DFT results

When Pd2Si (P-62m) is measured, the formation enthalpy is -240.2 kJ/mol. At the DFT-r2SCAN level, palladium silicide (Pd2Si) in #139 shows a formation energy of -0.62 eV per atom.
According to DFT-r2SCAN, Co3ZrGe2 in #12 has a formation energy of -0.33 eV per atom.
In experiments on Al2TiO5 (Cmcm), the formation enthalpy is -2625.5 kJ/mol, or -3.4014 eV/atom (298 K). At the DFT-HSE06 level, aluminium titanate (Al2TiO5) in #9 shows a formation energy of -3.15 eV per atom.
At the DFT-HSE06 level, Cs3CdGaTe4 in P212121 shows a formation energy of -0.95 eV per atom.
According to DFT-r2SCAN, BeLi2Si4C8 in #44 has a formation energy of 0.53 eV per atom.
According to DFT-r2SCAN, ThN2 in I4/mmm has a formation energy of -1.24 eV per atom.
At the DFT-r2SCAN level, SnBiTe in #44 shows a formation energy of -0.12 eV per atom.
At the DFT-HSE06 level, Sn2CdMgO6 in #146 shows a formation energy of -1.78 eV per atom.
As measured, As2S3 (amorphous) has a formation enthalpy of -0.139 eV/atom (298.15 K). According to r²SCAN+rVV10, As2S3 in P21 has a formation energy of -0.16 eV per atom.
According to DFT-PBEsol, Ti4Li2C5 in #164 has a formation energy of -0.39 eV per atom.
According to DFT-r2SCAN, SnCo2Fe3 in #164 has a formation energy of -0.03 eV per atom.
Measurements on WOF4 (C2/m) find a formation enthalpy of -2.4434 eV/atom (298 K). According to r²SCAN+rVV10, tungsten oxide tetrafluoride (WOF4) in #79 has a formation energy of -2.81 eV per atom.